DFT results

r2SCAN predicts that Ni12Al4C in #123 has an elastic stiffness C11 of 336 GPa, an elastic stiffness C12 of 123 GPa, an elastic stiffness C13 of 164 GPa, an elastic stiffness C33 of 252 GPa, an elastic stiffness C44 of 115 GPa and an elastic stiffness C66 of 96.4 GPa.
r2SCAN+rVV10 gives Rb2U2TiS6 in C2/m a cell volume per atom of 28 Å³/atom.